DFT results

When HfTiZrSn (space group P4mm, tetragonal) is calculated with DFT-HSE06 (remark: without LO-TO splitting), the highest optical phonon frequency at Γ is 218 cm-1. We ran DFT-HSE06 on Sn3NO4F3 (space group R3) (at 2.5 GPa) (remark: without LO-TO splitting) and found that its highest optical phonon frequency at Γ is 1434 cm-1.